formula, symmetry, case, functional, remark, result, lab value
ε-MoO₃, -, "-1.5% biaxial strain in the (001) plane, other dimensions held", HSE06, -, strong optical absorption onset E_onset at 10 μm⁻¹ 4.201 eV; optical reflectivity at a wavelength of 589 nm 17.90 %; refractive index at 589 nm 2.467; 589 nm extinction coefficient 0.000; refractive index at 193 nm 1.921; 193 nm extinction coefficient 1.761, unstrained MoO3 (Pnma): refractive index 2.3
CsInTe, "Cmcm, orthorhombic", -, PBEsol, -, ΔH_f -0.66 eV atom⁻¹, -
MnPd₂Pt₉, "P4/mmm, tetragonal", -, MACE-MPA-0 (machine-learned potential), without LO-TO splitting, top zone-centre optical mode 197 cm-1, -
Mg₂La₃YO₈, "Amm2, orthorhombic", -, r2SCAN, -, density 6.157 g/cm³; average nearest-neighbour interatomic distance 2.098 Å; lattice constant a 5.462 Å; b 5.459 Å; cell length c 12.34 Å; mean Y-site bond distance (CN = 5) 2.424 Å, -